Crystal & Symmetry & System & Theory & Remark & Result \\
\hline
TiNi2CuAl2 & Amm2, No. 38 & neutral boron interstitial, supercell size: 24 atoms, reference: pure elements & DFT-LDA & doubtful: it includes the strain energy of another functional's geometry & formation energy 1.02 eV \\
2H-TaSe2 & - & strontium on the tantalum site, 1 in every 8 substituted & HSE06+D3(BJ) & doubtful: the cells may differ in a second way, such as a distortion that only some of them made, so their differences needn't come from the stated change & density of states within about 0.4 eV of the Fermi level 0.427 states/eV per atom \\